With PET-MAD-S 1.6 (machine-learned potential), we obtain for Mg₃SnSe₂Te₂ (space group #160) an average volume per atom of 25 Å³ per atom.
With optB88-vdW, we obtain for V2Se3Te (space group R3m) a magnetic moment of 0.3 μB/atom.
Calculations on BaPb₂Te₃ (space group #164) with HSE06 yield a conduction-band effective mass of 0.25 m_e.
Calculations on CaIn₂Te₄ (space group #97) ((001) in-plane biaxial strain of -1.5%) with r2SCAN yield a calculated energy gap of 1.0 eV.
With PET-OMAD-S (machine-learned potential), we obtain for B₅P₂AsSb₂ (space group #160) (R3m atomic arrangement with 12% mixed pairs) a formation energy from the elements of 0.1 eV/atom.
With r2SCAN, we obtain for MoCo₄Pt (space group #216) (remark: doubtful) a density of electronic states g(E) within roughly 0.2 eV on either side of the Fermi level of 1.173 states/eV per atom, a spin polarization near EF of -52.22 %, a highest spin moment of any atom of 1.888 μ_B and an orbital moment of the most magnetic element of 0.063 μ_B.
With r2SCAN, we obtain for HfReIr₂Co₂Al₂ (space group #115) (remark: doubtful: it includes the strain energy of another functional's geometry) a formation energy from the elements of -0.5 eV/atom.
With r2SCAN, we obtain for ZrCoSi (space group #62) a density of electronic states g(E) within roughly 0.4 eV on either side of the Fermi level of 0.655 states/eV per atom.
Calculations on HfV2In (space group P4/mmm) (on the lattice of HfZr2In) with PBEsol yield a bulk modulus B of 25 GPa.
Calculations on PbHg₄S₅ (space group #139) with N12 yield an average volume per atom of 22 Å³ per atom.
Calculations on Hf₂TiIrO₈ (space group #12) ((001) in-plane biaxial strain of -1.5%) with r2SCAN yield a lattice parameter along the a axis of 9.262 Å, a cell length b of 6.202 Å, a unit-cell edge length c of 4.796 Å, a density ρ of 8.741 g/cc, an average nearest-neighbor distance of 1.984 Å and a shortest bond length from Ir to its first coordination sphere of 1.970 Å.
Calculations on TiCoSi (space group #62) ((001) plane strained biaxially by -2.4%, remaining dimensions unchanged) with r2SCAN yield an average nearest-neighbor distance of 2.339 Å, a shortest bond length from Co to its first coordination sphere of 2.233 Å and a longest center-to-vertex distance in the Co coordination polyhedron of 2.305 Å.
With PBEsol, we obtain for FeNi5Al2 (space group I4/mmm) a formation energy from the elements of -0.4 eV/atom.
With HSE06, we obtain for Pb₄Cd₂O₄BrCl₃ (space group #1) a calculated direct gap Eg,dir of 3.457 eV and a directionally averaged hole effective mass (harmonic mean) of 1.269 m_e.
Calculations on C₂H₁₀N₂O₅ (space group #18) (under 2 GPa) with rVV10 (remark: doubtful: two programs disagree under rVV10) yield a directionally averaged hole effective mass (harmonic mean) of 4.167 m_e.
With MACE-MPA-0 (machine-learned potential), we obtain for NiIr₇ (space group #139) an average volume per atom of 14 Å³ per atom.
Calculations on Ba₂SrMgTe₄ (space group #10) with PET-OMat-S (machine-learned potential) yield a lowest optical phonon frequency at Γ (imaginary shown as negative) of 40.14 cm-1.
With WC, we obtain for CdHg₄S₃Te₂ (space group #44) an average volume per atom of 28 Å³ per atom.
Calculations on 15R-SiC (-1.6% uniaxial deformation along [11̄00]) with PBEsol yield a calculated direct gap Eg,dir of 3.110 eV. When unstrained SiC (3C, F-43m) is measured, the smallest direct gap is 5.8 eV (X5v-X1c critical point transition, assigned with band calculation, reflectivity).
With r2SCAN, we obtain for spinel ZnGa₂O₄ (space group #227) (+1.6% strain along [001], no Poisson relaxation) a strain energy per atom of 2.100 meV per atom and a uniaxial stress (tension positive) of 4.237 GPa.
Calculations on Zn₂Ga₂N₂SO (space group #6) with MS1 yield an average volume per atom of 13 Å³ per atom.
Calculations on Ti₃Sn (space group #221) (constrained to the Sc₃Sn lattice) with PBEsol yield a density of electronic states g(E) within roughly 0.2 eV on either side of the Fermi level of 1.834 states/eV per atom, an average Fermi velocity of 1.598 10⁵ m/s and a highest spin moment of any atom of 0.000 μ_B.
Calculations on Ti₂Zr₂O (space group #123) (constrained to the Hf₂Zr₂O lattice) with SevenNet-0 (machine-learned potential) yield an elastic stiffness c44 of 33.64 GPa, a Poisson's ratio (Hill) of 0.321, a longitudinal acoustic velocity (polycrystalline average) of 4.407 km/s, a shear sound speed (polycrystalline) of 2.265 km/s and a Debye temperature (elastic) of 286.0 K.
Calculations on MgPtNiIn (space group #216) (under 4 GPa) with r2SCAN yield a density of electronic states g(E) within roughly 0.2 eV on either side of the Fermi level of 0.487 states/eV per atom and an average Fermi velocity of 6.976 10⁵ m/s.